Formula, Symmetry, Case, Method, Remark, Result
Yb-Pd-Pt compound YbPd2Pt, P4/mmm, ε_biax = +1.6% in the (001) plane, r2SCAN, -, energy relative to the unstrained cell 4.554 meV/atom
Ru-Co-Au compound Ru4CoAu4, I4/mmm, ε_biax = -1.2% in the (100) plane, HSE06, doubtful, "energy relative to the unstrained cell 4.026 meV/atom; mean in-plane stress, positive in tension -3.455 GPa"
Nb-Fe-Bi compound Nb6FeBi2, P-62m, ε_biax = -3% in the (11-20) plane, MACE-MPA-0 (machine-learned potential), -, "energy relative to the unstrained cell 18.96 meV/atom; mean in-plane stress, positive in tension -4.963 GPa"
A15 W, -, "uniaxially strained by +2% along [111], zero transverse strain", SevenNet-l3i5 (machine-learned potential), -, "energy relative to the unstrained cell 7.946 meV/atom; uniaxial stress, positive in tension 7.595 GPa"
hafnium zirconium tin sulfide HfZrSn2S8, C2/m, "under biaxial strain of +2.4% in the (001) plane, other dimensions fixed", PBEsol, -, "energy relative to the unstrained cell 7.236 meV/atom; mean in-plane stress, positive in tension 2.122 GPa"
InB6N4As3, Imm2, "-2.4% biaxial strain in the (010) plane, other dimensions held", PET-OMAD-S (machine-learned potential), -, "energy relative to the unstrained cell 18.57 meV/atom; mean in-plane stress, positive in tension -12.80 GPa"
Ti-W compound Ti7W5, Cmmm, "under biaxial strain of +3% in the (001) plane, other dimensions fixed", EAM (force field), -, "energy relative to the unstrained cell 33.96 meV/atom; mean in-plane stress, positive in tension 10.16 GPa"
thallium gallium fluoride TlGaF6, R-3, ε_biax = +1.5% in the (0001) plane, PBEsol, -, "energy relative to the unstrained cell 0.353 meV/atom; mean in-plane stress, positive in tension 0.378 GPa"